Simulation summary

gas-phase reaction Hf(MeCp)2(CH3)2 + SiH3OH → Hf(OSiH3)(MeCp)2(CH3) + CH4, second reactant: a molecular model of a lone silanol, in its smallest model; surface modeled: silica / PBE0-D3(BJ)//ωB97X-D3(BJ) (remark: not checked against measurements) / activation enthalpy at 298 K (from separated reactants, singlet path) 6.3 kJ/mol
gas-phase reaction AlH2(NMe2) → AlH + HNMe2 / CCSD(T)//PBE0-D3(BJ) (remark: not checked against measurements) / activation enthalpy at 298 K (one step) 274.2 kJ/mol